First-principles data

RuO4 adsorbed on a full inhibitor layer of butanoic acid (bound by nPrCOOH + NH2* → C4H7O2* + NH3; 4.3 per nm²), less one molecule per cell, on a-Si3N4 slab terminated by NH2 (4.3 nm⁻²) and NH (4.3 nm⁻²) (1.16 nm² supercell) was studied in transition-state theory on rev-vdW-DF2//r2SCAN+rVV10 (remark: not checked against measurements; one patch of a glass that a learned potential made; the slab has a lower form; with estimated vibrations), where its Arrhenius activation energy of molecular desorption (250 °C) equals 0.28 eV, its log10 of the rate constant of molecular desorption in s⁻¹ (150 °C) equals 12.0 and its log10 of the rate constant of molecular desorption in s⁻¹ (250 °C) equals 12.7. Within transition-state theory on r2SCAN+rVV10, MoCl5 adsorbed on a full inhibitor layer of phenylphosphonic acid (bound by PhPO3H2 + OH* → PC6H6O3* + H2O; 3.4 per nm²) on amorphous SiO2 with 4.1 OH per nm² (1.45 nm² cell) (remark: not checked against measurements; one patch of a glass that a learned potential made; the slab has a lower form; with estimated vibrations) is found to have a Arrhenius activation energy of molecular desorption (400 °C) of 0.48 eV, a log10 of the prefactor of molecular desorption in s⁻¹ (400 °C) of 16.5, a log10 of the rate constant of molecular desorption in s⁻¹ (250 °C) of 11.9 and a log10 of the rate constant of molecular desorption in s⁻¹ (400 °C) of 12.9. Within transition-state theory on r2SCAN+rVV10, MoCl5 adsorbed on a full inhibitor layer of pyridine (bound by pyridine → C5H4N* + ½ H2; 4.7 per nm²), less one molecule per cell, on clean (111) facet of Cu (1.48 nm² supercell) (remark: not checked against measurements; with estimated vibrations) is found to have a Arrhenius activation energy of molecular desorption (400 °C) of 3.53 eV, a log10 of the prefactor of molecular desorption in s⁻¹ (400 °C) of 17.7, a log10 of the rate constant of molecular desorption in s⁻¹ (250 °C) of -16.4, a log10 of the rate constant of molecular desorption in s⁻¹ (400 °C) of -8.8 and a log10 of the rate constant of molecular desorption in s⁻¹ (550 °C) of -3.9. H2 adsorbed on amorphous TiO2 with 4.1 OH per nm², carrying the product of Ru(dmbd)(CO)3 → Ru(dmbd)(CO)2* + CO (1.46 nm² cell) was studied in transition-state theory on r2SCAN+rVV10 (remark: not checked against measurements; one patch of a glass that a learned potential made), where its Arrhenius activation energy of molecular desorption (250 °C) equals 0.16 eV, its log10 of the prefactor of molecular desorption in s⁻¹ (250 °C) equals 13.5, its log10 of the rate constant of molecular desorption in s⁻¹ (150 °C) equals 11.6, its log10 of the rate constant of molecular desorption in s⁻¹ (250 °C) equals 12.0, its log10 of the rate constant of molecular desorption in s⁻¹ (350 °C) equals 12.3 and its log10 of the rate constant of molecular desorption in s⁻¹ (450 °C) equals 12.4. MoO2Cl2 adsorbed on TiN(111), with a full layer of O in the places of the next N, and H on one O in three (0.93 nm² cell) was studied in transition-state theory on optB88-vdW//r2SCAN+rVV10 (remark: not checked against measurements; crowded by its periodic images; the adsorbed molecule is an ion), where its Arrhenius activation energy of molecular desorption (250 °C) equals 1.13 eV, its log10 of the rate constant of molecular desorption in s⁻¹ (150 °C) equals 4.0, its log10 of the rate constant of molecular desorption in s⁻¹ (250 °C) equals 6.6, its log10 of the rate constant of molecular desorption in s⁻¹ (350 °C) equals 8.3 and its log10 of the rate constant of molecular desorption in s⁻¹ (450 °C) equals 9.5. Within transition-state theory on rev-vdW-DF2//r2SCAN+rVV10, MoCl5 adsorbed on a full inhibitor layer of trimethylamine (bound by NMe3 → C3H8N* + ½ H2; 3.3 per nm²), less one molecule per cell, on clean (110) facet of Mo (1.54 nm² supercell) (remark: not checked against measurements; with estimated vibrations) is found to have a Arrhenius activation energy of molecular desorption (400 °C) of 5.15 eV, a log10 of the rate constant of molecular desorption in s⁻¹ (250 °C) of -31.6, a log10 of the rate constant of molecular desorption in s⁻¹ (400 °C) of -20.5 and a log10 of the rate constant of molecular desorption in s⁻¹ (550 °C) of -13.5. (1,3-cyclohexadiene)(p-cymene)ruthenium adsorbed on a full inhibitor layer of aniline (bound by aniline → C6H6N* + ½ H2; 1.9 per nm²) on clean (0001) facet of Ru (1.57 nm² supercell) was studied in transition-state theory on rev-vdW-DF2//r2SCAN+rVV10 (remark: not checked against measurements; with estimated vibrations), where its Arrhenius activation energy of molecular desorption (250 °C) equals 0.88 eV, its log10 of the rate constant of molecular desorption in s⁻¹ (150 °C) equals 8.4, its log10 of the rate constant of molecular desorption in s⁻¹ (250 °C) equals 10.5 and its log10 of the rate constant of molecular desorption in s⁻¹ (350 °C) equals 11.8. 3-hexyne adsorbed on amorphous HfO2 surface with an OH density of 6.7 nm⁻² (1.19 nm² supercell) was studied in transition-state theory on rev-vdW-DF2//r2SCAN+rVV10 (remark: not checked against measurements; one patch of a glass that a learned potential made), where its Arrhenius activation energy of molecular desorption (250 °C) equals 0.67 eV, its log10 of the rate constant of molecular desorption in s⁻¹ (150 °C) equals 9.0, its log10 of the rate constant of molecular desorption in s⁻¹ (250 °C) equals 10.6, its log10 of the rate constant of molecular desorption in s⁻¹ (350 °C) equals 11.6 and its log10 of the rate constant of molecular desorption in s⁻¹ (450 °C) equals 12.3.